DFT results

Cu2Al3 [I4/mmm], (101) surface, 8.2 Å film / PBEsol / mean nearest-neighbour distance: 2.518 angstrom / film thickness measured between the outermost atomic centers: 7.282 angstrom / minimum interatomic distance: 2.441 angstrom